Relaxed structures from a DFT study of the aqueous cleavage of the Si-C bond of Si(OSiH3)(OH)2-CH3 (a cluster model of a low-k organosilicate) by water (helped by ethylenediamine); 3 further explicit waters

They can include metastable forms and fragments. Learned potentials proposed many of the starting structures.

The reactants' complex (3 C, 24 H, 2 N, 7 O and 2 Si atoms, singlet), relaxed in B3LYP-D4 in a continuum of water:
38
pbc="F F F"
O -0.01 -1.066 0.586
Si -1.586 -1.088 0.9
O -2.461 -0.541 -0.394
O -1.931 -0.058 2.171
Si -1.592 1.442 2.735
C -2.235 -2.75 1.416
O 1.058 -2.422 -1.38
N 1.063 1.081 -0.685
C 0.087 1.927 -1.419
C -0.336 1.312 -2.746
N -0.95 -0.015 -2.595
O 2.793 -0.553 -2.356
O 2.309 2.051 1.736
O 1.715 -0.5 2.477
H 1.812 0.717 -1.305
H -1.929 -0.303 -1.221
H -2.854 2.094 3.167
H -0.68 1.356 3.903
H -0.952 2.281 1.691
H -3.32 -2.715 1.609
H -1.737 -3.101 2.335
H -2.055 -3.498 0.626
H 1.438 -3.242 -1.033
H 0.633 -1.96 -0.588
H 0.602 0.236 -0.231
H 1.513 1.6 0.095
H 0.552 2.905 -1.604
H -0.778 2.076 -0.757
H -1.077 1.991 -3.193
H 0.533 1.288 -3.429
H -1.469 -0.252 -3.443
H -0.232 -0.737 -2.502
H 2.24 -1.302 -2.013
H 3.685 -0.724 -2.02
H 2.09 1.16 2.113
H 1.76 2.677 2.232
H 1.024 -0.757 1.786
H 1.278 -0.611 3.333

The products' complex (3 C, 24 H, 2 N, 7 O and 2 Si atoms, singlet), relaxed in B3LYP-D4 in a continuum of water:
38
pbc="F F F"
O 0.853 0.016 -0.84
Si -0.428 -0.377 -1.707
O -0.407 0.221 -3.257
O -0.502 -1.999 -1.999
Si -0.526 -3.465 -1.264
C -1.547 3.564 -2.014
O 2.31 -2.923 1.393
N -1.398 1.446 1.301
C -1.247 0.685 2.55
C -0.565 -0.66 2.35
N 0.813 -0.526 1.806
O -1.829 0.079 -0.982
O 2.889 -1.658 -0.954
O 1.429 2.478 -0.01
H -1.619 3.458 -0.922
H -0.434 1.185 -3.339
H 0.758 -4.168 -1.5
H -0.739 -3.317 0.197
H -1.63 -4.273 -1.838
H -1.734 4.609 -2.297
H -0.538 3.271 -2.341
H -2.289 2.911 -2.494
H 2.622 -2.525 0.54
H 1.324 -1.436 1.829
H -2.09 2.186 1.43
H -0.523 1.92 1.057
H -2.248 0.481 2.958
H -0.696 1.259 3.318
H -0.5 -1.184 3.313
H -1.126 -1.293 1.648
H 1.367 0.151 2.343
H 0.814 -0.236 0.778
H -1.722 0.58 -0.102
H 3.107 -3.028 1.933
H 3.704 -1.136 -0.943
H 2.141 -0.984 -0.948
H 1.002 3.108 -0.607
H 1.205 1.579 -0.386

An intermediate (3 C, 24 H, 2 N, 7 O and 2 Si atoms, singlet), relaxed in B3LYP-D4 in a continuum of water:
38
pbc="F F F"
O 1.47 0.64 -2.377
Si 1.686 -0.416 -0.955
O 0.575 -1.457 -1.696
O 1.623 -1.518 0.545
Si 2.608 -2.556 1.312
C 3.546 -0.637 -1.149
O -0.943 1.395 -3.244
N -1.61 1.149 -0.494
C -2.312 2.152 0.35
C -1.884 2.081 1.808
N -2.138 0.764 2.407
O 1.137 0.849 0.057
O -2.653 -1.569 -0.461
O -0.937 -1.629 1.619
H -2.028 0.199 -0.419
H 1.169 0.59 0.99
H 3.755 -1.874 1.976
H 1.839 -3.267 2.37
H 3.177 -3.587 0.399
H 3.775 -1.677 -1.438
H 3.979 0.021 -1.917
H 4.072 -0.444 -0.2
H -0.843 2.263 -3.661
H -0.019 1.132 -2.959
H -0.599 1.075 -0.237
H -1.618 1.395 -1.504
H -3.394 1.985 0.242
H -2.077 3.149 -0.046
H -2.409 2.897 2.337
H -0.805 2.291 1.882
H -1.266 -0.721 1.875
H -1.875 0.785 3.395
H -0.025 -1.518 1.262
H -3.141 0.558 2.391
H -2.25 -1.96 -1.251
H 0.375 -2.214 -1.129
H 2.045 1.416 -2.351
H -2.004 -1.743 0.272
